Simulation summary

[GGA-PBEsol] WMo3SeTe7, sheet, +0.5% biaxial strain in its plane (remark: doubtful): electron work function = 4.55 eV
[GGA-PBE] Ta₃Se₂S₄, 2D slab, at the lattice parameters of Mo₃Se₂S₄: electron work function = 5.54 eV
[GGA-PBE] NbSeS, 2D slab (remark: doubtful): electron work function = 5.63 eV
[BLYP] FeOCl, 2D slab (remark: not the ground state): electron work function = 6.34 eV
[GGA-PBEsol] HfPbPBr, 2D slab: electron work function = 4.09 eV
[vdW-DF-C09] HfSnS₂Se₂, 2D slab, strained +0.8% along both in-plane axes: electron work function = 6.21 eV
[DFT-LDA] CdO, 2D slab, strained +1.2% along both in-plane axes: electron work function = 4.64 eV
[GGA-PBEsol] Hf₂ZrTaSe₈, 2D slab: electron work function = 5.06 eV
[PW91] C, 2D slab, uniaxially strained in-plane by +1%, normal to a shortest lattice vector, remaining dimensions unchanged: electron work function = 4.52 eV
[GGA-PBE] MoNbS₄, 2D slab: electron work function = 6.01 eV
[r2SCAN meta-GGA] In₆SSe₂Te₆, 2D slab (remark: doubtful): electron work function = 5.46 eV
[GGA-PBE] ZrSeTe, 2D slab: electron work function = 4.86 eV